Relaxed structures from a DFT study of Cd on Ga's site at the threading screw (c-type) dislocation in GaN (P63mc)

They can include metastable forms and reference structures, such as a clean host or a free molecule. Learned potentials proposed many of the starting structures, and made any amorphous part.

The defect in the dipole's cell (CdGa335N336, charge +1), relaxed in r2SCAN:
672
Lattice="17.5781 -19.2567 2.5678 20.6375 19.2567 -2.5087 0 0 10.3674" pbc="T T T"
N 15.381 13.294 -1.386
N 16.967 10.531 -1.34
N 23.314 10.563 -1.306
N 24.895 13.333 -1.294
N 20.142 10.547 -1.246
N 18.553 13.304 -1.189
N 21.724 13.322 -1.163
N 23.294 16.095 -0.993
Ga 13.75 8.693 -0.918
Ga 26.515 8.745 -0.886
N 20.12 16.081 -0.949
Ga 15.348 11.443 -0.798
Ga 15.343 5.946 -0.662
Ga 24.916 5.996 -0.681
Ga 16.942 8.698 -0.686
Ga 23.327 8.73 -0.67
Ga 24.923 11.483 -0.733
Ga 20.136 8.714 -0.602
Ga 18.54 11.451 -0.62
Ga 21.732 11.469 -0.599
Ga 16.945 14.194 -0.572
Ga 18.54 5.961 -0.514
Ga 21.73 5.978 -0.518
Ga 20.131 14.21 -0.461
Ga 23.322 14.224 -0.511
Ga 23.321 3.246 -0.356
N 4.249 3.241 -0.251
Ga 16.951 3.212 -0.333
Ga 20.141 3.224 -0.286
Ga 18.527 16.953 -0.239
Ga 21.709 16.965 -0.226
Ga 12.197 0.462 0.016
Ga 15.383 0.467 -0.013
Ga 18.566 0.47 -0.003
Ga 21.739 0.484 0.002
N 7.496 3.23 0.056
N 32.816 3.219 0.07
N 9.263 0.39 0.231
Ga 2.634 2.289 0.233
Ga 23.38 -2.268 0.376
Ga 5.829 2.287 0.351
Ga 34.465 2.263 0.409
N 28.269 -3.161 0.5
Ga 13.824 -2.281 0.478
N 9.053 5.948 0.5
N 31.238 5.975 0.496
Ga 26.578 -2.254 0.623
Ga 31.248 2.259 0.709
N 29.594 3.24 0.667
N 10.62 8.7 0.694
N 29.658 8.734 0.743
Ga 24.979 -5.022 0.782
N 8.947 -3.142 0.774
N 10.74 3.212 0.804
N 7.429 -5.919 0.918
Ga 12.243 -5.017 0.907
Ga 10.633 -2.24 0.935
Ga 9.051 2.384 0.869
Ga 7.394 5.03 0.871
Ga 32.881 5.032 0.883
N 28.065 5.972 0.94
N 12.222 5.942 0.968
N 13.792 8.692 1.037
Ga 10.651 -7.761 1.145
Ga 26.567 -7.789 1.081
Ga 8.985 7.774 1.148
N 26.485 8.735 1.069
Ga 28.153 -5.013 1.195
N 31.389 -3.179 1.168
N 15.391 11.433 1.155
N 24.899 11.498 1.222
N 5.814 -3.161 1.313
N 26.517 3.153 1.327
Ga 29.718 5.048 1.336
N 15.372 5.917 1.294
N 24.91 5.947 1.274
N 16.965 8.682 1.268
N 23.317 8.717 1.284
N 18.558 11.45 1.333
Ga 29.739 -7.799 1.449
Ga 9.063 -4.978 1.362
N 13.8 3.135 1.433
Ga 10.583 5.021 1.388
N 18.553 5.929 1.44
N 21.734 5.942 1.436
N 20.142 8.699 1.352
N 21.728 11.476 1.354
N 16.987 14.197 1.38
N 23.31 14.253 1.443
Ga 7.476 -7.761 1.499
N 34.536 -3.186 1.515
Ga 12.163 7.781 1.535
N 20.141 14.232 1.493
Ga 29.759 -2.249 1.586
N 28.4 0.326 1.599
N 16.973 3.164 1.624
N 23.34 3.177 1.6
Ga 28.114 7.816 1.551
Ga 13.757 10.527 1.648
Ga 31.334 -5.053 1.699
N 7.163 -0.369 1.66
N 20.156 3.176 1.669
Ga 26.523 10.572 1.716
N 18.553 16.99 1.715
N 21.718 17.002 1.728
Ga 5.876 -5.026 1.783
N 4.166 -0.388 1.804
Ga 28.172 2.306 1.826
Ga 26.537 5.055 1.811
Ga 15.347 7.777 1.836
Ga 24.933 7.81 1.845
Ga 15.374 13.244 1.845
Ga 7.397 -2.25 1.886
N 1.028 -0.409 1.853
N 32.912 -0.398 1.889
N 36.081 -0.414 1.915
N 15.413 0.394 1.942
N 24.972 0.404 1.92
Ga 13.751 5.024 1.864
Ga 16.953 10.519 1.891
Ga 23.336 10.559 1.924
Ga 24.93 13.321 1.935
N 29.574 -0.295 2.032
N 12.25 0.29 1.971
N 18.587 0.418 1.952
N 21.771 0.424 1.957
Ga 12.228 2.219 2.049
Ga 18.545 7.786 1.993
Ga 21.74 7.801 1.996
Ga 20.146 10.538 1.985
Ga 18.555 13.269 2.04
Ga 16.949 5.039 2.091
Ga 23.339 5.058 2.075
Ga 21.739 13.299 2.067
Ga 4.251 -2.277 2.186
Ga 32.933 -2.319 2.16
N 2.619 2.354 2.188
Ga 20.144 5.049 2.155
Ga 23.327 16.058 2.235
N 15.394 -16.03 2.316
N 18.609 -16.022 2.254
N 17.015 -2.337 2.273
N 20.206 -2.327 2.254
N 23.407 -2.33 2.334
Ga 8.806 0.345 2.306
Ga 15.378 2.287 2.311
Ga 24.943 2.311 2.263
N 5.805 2.382 2.3
Ga 20.138 16.038 2.28
N 13.836 -2.361 2.429
Ga 18.56 2.299 2.389
Ga 21.748 2.309 2.384
N 34.443 2.349 2.366
N 17.002 -13.289 2.511
N 20.213 -13.284 2.512
N 18.613 -5.071 2.481
N 21.81 -5.067 2.53
N 18.609 -10.549 2.609
N 17.012 -7.811 2.631
N 20.213 -7.808 2.616
N 15.419 -5.079 2.582
N 26.635 -2.367 2.594
Ga 2.606 0.464 2.589
Ga 5.719 0.476 2.582
N 13.797 -13.284 2.678
N 23.426 -13.29 2.69
N 15.407 -10.548 2.692
N 21.816 -10.548 2.683
N 25.005 -5.062 2.737
Ga 13.843 -0.459 2.748
Ga 17 -0.454 2.693
Ga 20.172 -0.448 2.693
Ga 23.343 -0.443 2.715
Ga 34.514 0.445 2.684
Ga 31.41 0.493 2.737
Ga 37.667 0.454 2.667
N 31.23 2.379 2.702
Ga 17.017 -16.974 2.807
N 13.814 -7.813 2.798
N 23.412 -7.805 2.754
Ga 26.478 -0.485 2.762
N 8.965 2.272 2.825
N 7.423 5.061 2.824
N 32.847 5.075 2.838
N 25.016 -10.554 2.915
N 12.204 -10.532 2.921
N 12.232 -5.089 2.859
N 10.679 -2.42 2.895
N 26.6 -7.805 3.036
Ga 18.609 -3.203 2.973
Ga 21.79 -3.197 3.008
Ga 4.204 3.213 2.976
Ga 15.423 -14.228 3.141
Ga 18.61 -14.221 3.064
Ga 21.795 -14.221 3.147
N 10.61 -7.768 3.102
Ga 15.441 -3.209 3.063
Ga 10.716 -0.534 3.103
N 9.031 7.765 3.106
Ga 17.018 -11.47 3.243
Ga 20.202 -11.467 3.241
Ga 17.025 -5.96 3.203
Ga 20.203 -5.955 3.18
N 28.195 -5.077 3.15
Ga 24.976 -3.191 3.187
Ga 15.432 -8.715 3.346
Ga 18.613 -8.713 3.258
Ga 21.794 -8.712 3.322
Ga 23.382 -5.953 3.309
N 9.01 -4.989 3.323
Ga 7.378 3.179 3.269
Ga 32.873 3.196 3.254
N 10.627 4.97 3.349
N 29.64 5.011 3.299
Ga 13.833 -11.461 3.401
Ga 23.384 -11.471 3.402
N 29.784 -7.806 3.405
Ga 13.853 -5.97 3.384
Ga 12.301 -3.238 3.362
Ga 24.972 -8.719 3.537
N 7.433 -7.752 3.456
N 29.908 -2.501 3.51
N 12.204 7.75 3.493
N 28.07 7.793 3.506
Ga 12.241 -8.697 3.576
Ga 26.55 -5.967 3.608
N 31.412 -5.097 3.648
N 13.788 10.524 3.604
Ga 10.655 -11.455 3.695
Ga 10.655 -5.929 3.727
N 5.845 -4.978 3.741
Ga 28.18 -3.262 3.724
Ga 8.979 5.922 3.724
Ga 31.292 5.947 3.724
N 26.489 10.564 3.671
N 7.43 -2.169 3.845
N 27.975 2.208 3.773
N 13.796 4.984 3.821
N 26.469 5.025 3.764
N 15.377 7.761 3.792
N 24.9 7.796 3.798
N 16.965 10.532 3.845
N 15.371 13.298 3.798
Ga 9.064 -8.687 3.905
Ga 28.149 -8.723 3.87
Ga 29.67 3.171 3.886
N 18.554 7.777 3.945
N 21.729 7.789 3.948
Ga 10.571 8.692 3.922
N 20.145 10.542 3.938
N 23.317 10.558 3.877
N 24.897 13.329 3.89
Ga 29.748 -5.984 4.042
Ga 9.08 -3.162 3.978
N 12.241 2.176 3.994
Ga 10.563 3.135 3.995
N 16.967 5.01 4.045
N 23.308 5.034 4.027
Ga 29.702 8.725 3.97
N 18.558 13.291 3.994
N 21.727 13.319 4.021
Ga 7.478 -5.925 4.146
N 33.008 -2.334 4.095
N 4.257 -2.231 4.141
N 20.141 5.025 4.108
Ga 29.77 -0.743 4.219
N 24.873 2.272 4.212
Ga 12.153 5.927 4.196
Ga 28.109 5.97 4.158
N 20.126 16.075 4.235
N 23.297 16.092 4.191
N 15.382 2.246 4.265
N 18.557 2.264 4.342
N 21.726 2.273 4.337
Ga 13.749 8.692 4.266
Ga 26.521 8.732 4.296
Ga 31.393 -3.318 4.416
Ga 15.343 11.445 4.385
Ga 24.925 11.478 4.45
Ga 5.898 -3.173 4.538
N 2.652 0.505 4.54
N 5.852 0.538 4.514
Ga 26.505 3.241 4.546
Ga 15.343 5.946 4.521
Ga 24.922 5.984 4.5
Ga 16.94 8.698 4.498
Ga 23.33 8.726 4.513
N 16.973 -0.491 4.647
N 20.15 -0.485 4.646
N 34.531 0.498 4.621
N 37.688 0.495 4.619
Ga 20.137 8.711 4.583
Ga 18.542 11.444 4.565
Ga 21.734 11.466 4.584
Ga 16.949 14.173 4.618
Ga 34.551 -3.269 4.75
N 13.775 -0.509 4.704
N 23.301 -0.484 4.664
N 26.378 -0.491 4.693
N 31.336 0.259 4.656
Ga 13.741 3.198 4.655
Ga 18.539 5.961 4.669
Ga 21.731 5.976 4.665
Ga 20.133 14.205 4.723
Ga 23.324 14.222 4.673
N 17.004 -16.914 4.765
Ga 23.318 3.244 4.825
N 18.595 -3.228 4.927
Ga 7.508 -0.401 4.899
Ga 27.991 0.493 4.883
N 4.25 3.243 4.933
Ga 16.949 3.212 4.851
Ga 20.137 3.225 4.897
Ga 18.528 16.947 4.937
N 18.605 -14.173 5.018
N 15.39 -3.232 5.019
N 21.796 -3.226 4.964
Ga 32.979 -0.571 5.039
Ga 4.263 -0.447 5.038
Ga 21.711 16.963 4.957
N 15.406 -14.18 5.096
N 21.802 -14.165 5.1
N 20.209 -5.966 5.134
N 24.998 -3.227 5.144
Ga 1.069 -0.46 5.082
N 10.464 -0.405 5.084
N 17.006 -11.442 5.197
N 20.209 -11.438 5.194
N 18.609 -8.704 5.21
N 17.004 -5.967 5.156
Ga 36.108 -0.474 5.151
Ga 12.196 0.462 5.2
Ga 15.38 0.467 5.17
Ga 18.559 0.471 5.181
Ga 21.722 0.483 5.185
Ga 24.851 0.517 5.159
N 7.497 3.231 5.24
N 32.823 3.257 5.23
N 15.404 -8.703 5.3
N 21.813 -8.706 5.276
N 13.795 -5.962 5.34
N 23.413 -5.968 5.265
N 12.165 -3.205 5.325
N 13.804 -11.44 5.355
N 23.411 -11.449 5.356
N 9.264 0.39 5.414
Ga 2.636 2.289 5.416
Ga 15.421 -16.058 5.549
Ga 18.604 -16.049 5.483
N 12.198 -8.7 5.533
N 25.013 -8.721 5.494
Ga 17.002 -2.284 5.502
Ga 20.184 -2.281 5.482
Ga 5.83 2.288 5.535
N 26.609 -5.967 5.568
Ga 23.363 -2.27 5.559
Ga 34.463 2.253 5.589
Ga 17.016 -13.3 5.74
Ga 20.196 -13.296 5.741
N 10.607 -11.465 5.653
N 10.59 -5.933 5.686
Ga 18.607 -5.036 5.712
N 28.211 -3.198 5.678
Ga 13.822 -2.282 5.662
N 9.054 5.95 5.684
N 31.229 5.971 5.686
Ga 18.609 -10.544 5.839
N 28.195 -8.731 5.828
Ga 20.202 -7.79 5.846
Ga 15.424 -5.037 5.813
Ga 21.79 -5.035 5.759
Ga 26.534 -2.268 5.802
N 29.523 3.246 5.846
Ga 13.839 -13.296 5.895
Ga 23.378 -13.303 5.917
Ga 15.427 -10.542 5.921
Ga 21.793 -10.546 5.913
N 9.02 -8.698 5.861
Ga 17.018 -7.79 5.862
N 10.62 8.705 5.878
N 29.653 8.737 5.926
Ga 13.833 -7.787 6.029
Ga 23.386 -7.794 5.983
N 29.782 -5.961 5.999
Ga 24.967 -5.033 5.968
N 8.947 -3.144 5.957
N 10.741 3.214 5.987
Ga 24.977 -10.559 6.143
Ga 12.24 -10.54 6.147
N 7.43 -5.924 6.102
Ga 12.242 -5.02 6.091
Ga 10.632 -2.241 6.119
Ga 9.052 2.385 6.053
Ga 31.268 2.558 6.053
Ga 7.395 5.031 6.055
Ga 32.902 5.078 6.076
N 28.04 5.989 6.112
N 12.222 5.944 6.152
N 13.792 8.697 6.221
Ga 10.65 -7.765 6.328
Ga 26.562 -7.796 6.266
Ga 8.986 7.776 6.332
N 26.477 8.742 6.25
N 15.387 11.443 6.338
Ga 28.135 -5.029 6.378
N 31.334 -3.154 6.357
N 24.896 11.501 6.405
Ga 9.062 -4.981 6.546
N 5.815 -3.163 6.497
N 26.471 3.19 6.506
Ga 29.681 5.083 6.525
N 15.371 5.92 6.478
N 24.894 5.963 6.455
N 16.962 8.687 6.451
N 20.137 8.705 6.536
N 23.31 8.724 6.467
N 18.552 11.461 6.518
N 21.724 11.48 6.538
Ga 29.736 -7.802 6.633
N 13.799 3.137 6.616
Ga 10.583 5.022 6.572
N 18.549 5.933 6.624
N 21.725 5.949 6.619
N 16.971 14.222 6.572
N 23.306 14.255 6.627
Ga 7.477 -7.766 6.682
N 34.547 -3.228 6.705
Ga 29.651 -2.242 6.744
Ga 12.163 7.783 6.719
Ga 28.105 7.828 6.734
N 20.135 14.236 6.676
N 7.165 -0.369 6.844
N 16.969 3.165 6.807
N 23.319 3.19 6.782
Ga 13.756 10.532 6.832
Ga 31.318 -5.043 6.874
N 28.057 0.381 6.884
N 20.147 3.18 6.853
Ga 26.519 10.578 6.899
N 18.541 16.995 6.893
N 21.71 17.004 6.912
Ga 5.876 -5.028 6.966
N 33.119 -0.523 6.951
N 1.043 -0.41 7.037
N 4.172 -0.389 6.988
Ga 28.095 2.327 7.007
Ga 13.75 5.025 7.048
Ga 26.516 5.074 6.991
Ga 15.346 7.78 7.02
Ga 24.926 7.82 7.028
Ga 15.367 13.255 7.029
Ga 7.397 -2.25 7.07
N 36.123 -0.418 7.106
N 15.41 0.395 7.126
N 18.579 0.419 7.136
N 21.75 0.428 7.142
N 24.908 0.428 7.116
Ga 16.95 10.525 7.075
Ga 23.332 10.564 7.107
Ga 24.927 13.324 7.118
N 12.249 0.29 7.155
Ga 12.227 2.219 7.232
Ga 18.542 7.79 7.176
Ga 21.735 7.807 7.179
Ga 20.14 10.545 7.169
Ga 18.544 13.283 7.225
Ga 32.941 -2.35 7.337
N 29.218 -0.331 7.307
Ga 16.947 5.041 7.275
Ga 20.14 5.053 7.338
Ga 23.328 5.067 7.258
Ga 21.733 13.303 7.25
N 18.611 -16.02 7.438
Ga 4.252 -2.278 7.369
N 20.202 -2.326 7.439
Ga 24.915 2.328 7.446
N 2.622 2.354 7.372
Ga 23.321 16.06 7.418
N 15.393 -16.026 7.508
N 17.013 -2.336 7.457
N 23.398 -2.323 7.518
Ga 8.807 0.345 7.489
Ga 15.376 2.288 7.495
N 5.807 2.382 7.485
Ga 20.126 16.042 7.462
N 13.835 -2.36 7.613
Cd 31.403 0.49 7.605
Ga 18.556 2.3 7.572
Ga 21.738 2.312 7.567
N 34.433 2.334 7.552
N 17.005 -13.287 7.695
N 20.214 -13.283 7.696
N 18.613 -5.071 7.665
N 21.809 -5.065 7.714
N 18.611 -10.547 7.792
N 17.013 -7.81 7.814
N 20.213 -7.807 7.799
N 15.418 -5.079 7.766
N 26.615 -2.33 7.78
Ga 2.614 0.463 7.773
Ga 5.722 0.476 7.766
N 13.806 -13.27 7.853
N 23.427 -13.288 7.874
N 15.41 -10.544 7.874
N 21.817 -10.546 7.867
N 23.414 -7.802 7.938
N 25.005 -5.052 7.924
Ga 13.842 -0.458 7.932
Ga 16.997 -0.453 7.877
Ga 20.163 -0.447 7.877
Ga 23.325 -0.435 7.898
Ga 26.472 -0.427 7.885
Ga 34.531 0.416 7.868
Ga 37.685 0.452 7.854
Ga 17.02 -16.974 7.991
N 13.813 -7.813 7.982
N 12.231 -5.089 8.043
N 8.966 2.272 8.009
N 31.199 2.62 7.969
N 7.424 5.062 8.008
N 32.873 5.114 8.027
N 12.202 -10.532 8.104
N 25.018 -10.549 8.099
N 10.678 -2.42 8.079
Ga 18.612 -14.22 8.248
N 26.604 -7.793 8.222
Ga 15.439 -3.209 8.247
Ga 18.608 -3.203 8.157
Ga 21.788 -3.195 8.191
Ga 4.206 3.214 8.159
Ga 15.426 -14.223 8.324
Ga 21.796 -14.22 8.331
N 10.609 -7.767 8.285
N 28.202 -5.043 8.339
Ga 10.716 -0.534 8.287
N 9.033 7.767 8.29
Ga 17.02 -11.468 8.427
Ga 20.204 -11.466 8.425
Ga 18.614 -8.712 8.441
Ga 17.025 -5.959 8.386
Ga 20.203 -5.955 8.363
Ga 24.978 -3.175 8.367
Ga 15.433 -8.712 8.529
Ga 21.796 -8.71 8.506
Ga 23.384 -5.948 8.493
N 9.009 -4.988 8.506
Ga 12.3 -3.238 8.546
Ga 7.379 3.18 8.453
Ga 32.91 3.241 8.49
N 10.628 4.971 8.533
N 29.619 5.099 8.476
Ga 23.386 -11.468 8.586
Ga 13.838 -11.449 8.585
N 29.784 -7.796 8.59
N 7.431 -7.75 8.639
Ga 13.852 -5.97 8.568
Ga 24.975 -8.713 8.722
N 29.921 -2.425 8.717
N 12.205 7.751 8.677
N 28.062 7.82 8.69
Ga 12.24 -8.695 8.759
Ga 26.555 -5.951 8.793
N 31.406 -5.075 8.825
N 13.791 10.526 8.787
Ga 10.651 -11.447 8.879
Ga 10.654 -5.928 8.911
N 5.843 -4.977 8.924
Ga 28.178 -3.222 8.91
N 26.467 5.054 8.949
Ga 8.98 5.923 8.908
Ga 31.3 5.974 8.904
N 26.485 10.575 8.854
N 7.428 -2.169 9.029
N 27.998 2.305 8.956
N 13.797 4.985 9.005
N 15.377 7.761 8.975
N 24.897 7.806 8.983
Ga 9.063 -8.684 9.089
Ga 28.15 -8.718 9.055
Ga 29.674 3.281 9.085
N 18.554 7.776 9.129
N 21.727 7.792 9.132
Ga 10.572 8.694 9.106
Ga 29.748 -5.973 9.226
Ga 9.078 -3.161 9.162
N 12.242 2.177 9.177
Ga 10.565 3.136 9.179
N 16.968 5.01 9.229
N 23.308 5.038 9.212
Ga 29.703 8.736 9.154
Ga 7.477 -5.924 9.329
N 32.967 -2.255 9.299
N 4.253 -2.23 9.325
Ga 29.819 -0.631 9.253
N 20.142 5.025 9.292
N 15.384 2.246 9.449
N 24.886 2.287 9.4
Ga 12.154 5.928 9.38
Ga 28.101 6.007 9.353
N 18.561 2.264 9.527
N 21.733 2.273 9.521
Ga 31.393 -3.304 9.602
Ga 5.895 -3.172 9.722
N 2.642 0.503 9.726
N 5.848 0.537 9.699
Ga 26.496 3.283 9.739
N 16.979 -0.49 9.832
N 20.164 -0.482 9.832
N 34.458 0.482 9.83
N 37.664 0.493 9.808
Ga 13.742 3.198 9.839
N 17.009 -16.915 9.948
Ga 34.521 -3.227 9.929
N 13.777 -0.508 9.888
N 23.332 -0.478 9.853
N 26.48 -0.435 9.858
N 31.187 0.446 10.027
Ga 27.983 0.667 10.028
N 18.601 -3.226 10.111
N 21.808 -3.221 10.148
Ga 7.506 -0.401 10.083
N 18.608 -14.172 10.202
N 15.393 -3.23 10.203
Ga 4.258 -0.447 10.222
N 15.409 -14.179 10.279
N 21.804 -14.164 10.284
N 17.007 -5.964 10.34
N 20.213 -5.963 10.318
N 25.03 -3.204 10.33
Ga 1.055 -0.46 10.266
Ga 32.854 -0.491 10.291
Ga 36.075 -0.477 10.328
N 10.464 -0.404 10.268
Ga 24.89 0.52 10.325
N 17.009 -11.44 10.381
N 20.211 -11.436 10.378
N 18.611 -8.702 10.394
N 23.423 -5.96 10.449
N 13.813 -11.425 10.538
N 23.413 -11.447 10.539
N 15.408 -8.697 10.483
N 21.817 -8.702 10.46
N 13.797 -5.958 10.524
N 12.166 -3.203 10.509
Ga 15.42 -16.062 10.724
Ga 18.607 -16.048 10.666
N 12.201 -8.692 10.715
N 25.018 -8.715 10.678
Ga 17.005 -2.283 10.686
Ga 20.192 -2.279 10.666
N 10.612 -11.442 10.834
N 26.624 -5.952 10.751
Ga 17.019 -13.3 10.924
Ga 20.199 -13.294 10.925
N 10.591 -5.929 10.87
Ga 18.61 -5.034 10.895
Ga 21.795 -5.031 10.943
Ga 18.611 -10.543 11.023
N 9.02 -8.689 11.045
N 28.198 -8.728 11.011
Ga 17.022 -7.786 11.046
Ga 20.205 -7.788 11.03
Ga 15.426 -5.034 10.997
Ga 13.857 -13.275 11.09
Ga 23.379 -13.302 11.1
Ga 15.434 -10.534 11.106
Ga 21.795 -10.543 11.097
Ga 13.836 -7.783 11.212
Ga 23.39 -7.789 11.167
N 29.794 -5.956 11.182
Ga 24.98 -10.556 11.327
Ga 12.246 -10.529 11.332
